Q: What does r2SCAN ΔSCF on r2SCAN+rVV10 geometries give for an O atom (bonded to H and C, and to Mo of the surface) of intact adsorbed CF3COOH on uncovered (110) face of molybdenum (surface coverage 0.89 nm⁻²) (remark: not checked against measurements)?
A: The XPS chemical shift of O 1s vs. O bonded to H and C in the free CF3COOH molecule, corrected by adding the adsorbate-free surface's work function is -3.38 eV, the initial-state part of the O 1s shift (relative to O bonded to H and C in gaseous CF3COOH, after adding the adsorbate-free surface's work function) is -0.05 eV and the final-state (screening) part of the O 1s shift (relative to O bonded to H and C in gaseous CF3COOH, after adding the adsorbate-free surface's work function) is -3.33 eV.

Q: What does DFT (r2SCAN) give for LuNiC2 (Amm2) (remark: not checked against measurements; the lattice has imaginary phonons at 295 K in one or more functionals)?
A: The specific Sharvin conductance, (001) plane is 0.171 ×10¹⁵ S/m², the specific Sharvin conductance, (100) plane is 0.584 ×10¹⁵ S/m², the specific Sharvin conductance, (010) plane is 0.265 ×10¹⁵ S/m², the specific Sharvin conductance, (110) plane is 0.469 ×10¹⁵ S/m², the specific Sharvin conductance, (101) plane is 0.510 ×10¹⁵ S/m² and the specific Sharvin conductance, (011) plane is 0.236 ×10¹⁵ S/m².

Task: estimate the r2SCAN+rVV10 result for the reaction O-H* + Ir(acac)3 → O-Ir(acac)2* + Hacac (first ligand exchange) on hydroxylated α-Al2O3(0001), with 15.3 bridging OH per nm² (1.37 nm² cell) (remark: not checked against measurements; a structure isn't fully relaxed).
Answer: adsorption energy prior to reaction, negative for binding -0.99 eV, reaction energy with both reactants and products at infinite separation 1.95 eV, reaction energy ΔE, separated reactants → separated products, at the most favorable site found 0.87 eV and product-complex energy relative to the separated reactants (products adsorbed, not yet desorbed) 0.32 eV

Task: estimate the transition-state theory on HSE06-D3(BJ)//r2SCAN+rVV10 result for the reaction O-H* + SnCl4 → O-SnCl3* + HCl on amorphous HfO2 with 6.7 OH per nm² (1.19 nm² cell, gas at 10 Pa) (remark: r2SCAN+rVV10 missed its lab check on sticking probabilities; a lower path may exist; one patch of a glass that a learned potential made; the saddle may be that of another motion).
Answer: Arrhenius activation energy referenced to the adsorbed state at 250 °C 1.48 eV, log10 of the rate constant from the adsorbed state in s⁻¹ at 250 °C -0.6, decadic logarithm of the reverse reaction rate constant, k in s⁻¹, at 250 °C 12.6 and log10 of the fraction of impinging molecules that react at 250 °C 0.0